Q: What does r2SCAN+D4 give for GaSe (Pnnm) (remark: without LO-TO splitting)?
A: The highest Γ-point phonon frequency is 303 cm^-1.
In experiments on GaSe (ε, P-6m2), the highest zone-centre phonon is 308.6 cm⁻¹ (298 K, A1' mode, Raman).

Q: What does DFT-PBEsol give for IrRh2Te3S6 (C2/m) (remark: doubtful: the cell and its end members may not have kept one structure)?
A: The enthalpy of mixing ΔH_mix from the R-3m end members RhTeS₂ and IrTeS₂ is -0.204 meV per atom.

Task: estimate the TASK result for YTeH (C2/m) (remark: doubtful).
Answer: electron effective mass 2.44 m₀

Task: estimate the DFT-PBEsol result for AuBO2 (Cc) (on the lattice of AgBO2).
Answer: lowest zone-center optical phonon frequency (negative if imaginary) 76.14 cm^-1